DFT results

- monolayer HfS2 stacked on monolayer ZrSeS: HSE06 with r²SCAN's spin-orbit shift theoretical Eg(bottom layer) 1.38 eV, theoretical Eg(top layer) 2.01 eV
- monolayer phosphorene stacked on monolayer HfNI: HSE06 with r²SCAN's spin-orbit shift theoretical Eg(bottom layer) 1.37 eV, theoretical Eg(top layer) 1.55 eV
- monolayer WSSe stacked on monolayer HfSe2: HSE06 with r²SCAN's spin-orbit shift theoretical Eg(bottom layer) 1.13 eV, theoretical Eg(top layer) 1.90 eV
- BN on arsenene: HSE06 with r²SCAN's spin-orbit shift theoretical Eg(bottom layer) 2.12 eV, theoretical Eg(top layer) 5.65 eV
- InSe on SnSe2: HSE06 with r²SCAN's spin-orbit shift theoretical Eg(bottom layer) 1.45 eV, theoretical Eg(top layer) 2.39 eV
- monolayer WTeS stacked on monolayer WSe2: HSE06 with r²SCAN's spin-orbit shift theoretical Eg(bottom layer) 1.72 eV, theoretical Eg(top layer) 1.65 eV
- MgPSe3 on ZrSeS: HSE06 with r²SCAN's spin-orbit shift theoretical Eg(bottom layer) 1.38 eV, theoretical Eg(top layer) 3.04 eV
- ZrSe3 on BiITe: HSE06 with r²SCAN's spin-orbit shift theoretical Eg(bottom layer) 1.17 eV, theoretical Eg(top layer) 1.22 eV
- monolayer MoTe2 stacked on monolayer PtS2: HSE06 with r²SCAN's spin-orbit shift theoretical Eg(bottom layer) 2.62 eV, theoretical Eg(top layer) 1.37 eV
- monolayer MgBr2 stacked on monolayer SnSe2: HSE06 with r²SCAN's spin-orbit shift theoretical Eg(bottom layer) 1.45 eV, theoretical Eg(top layer) 5.90 eV
- monolayer Mg(OH)2 stacked on monolayer WSTe: HSE06 with r²SCAN's spin-orbit shift theoretical Eg(bottom layer) 1.65 eV, theoretical Eg(top layer) 4.69 eV
- PbO on MgAl2Se4: HSE06 with r²SCAN's spin-orbit shift theoretical Eg(bottom layer) 2.10 eV, theoretical Eg(top layer) 3.56 eV
- monolayer CaI2 stacked on monolayer HfS3: HSE06 with r²SCAN's spin-orbit shift theoretical Eg(bottom layer) 1.94 eV, theoretical Eg(top layer) 4.65 eV
- BiOI on SnSe2: HSE06 with r²SCAN's spin-orbit shift theoretical Eg(bottom layer) 1.45 eV, theoretical Eg(top layer) 2.01 eV
- monolayer phosphorene stacked on monolayer GaGeTe: HSE06 with r²SCAN's spin-orbit shift theoretical Eg(bottom layer) 1.58 eV, theoretical Eg(top layer) 1.55 eV
- GeI2 on PtSSe: HSE06 with r²SCAN's spin-orbit shift theoretical Eg(bottom layer) 2.11 eV, theoretical Eg(top layer) 2.66 eV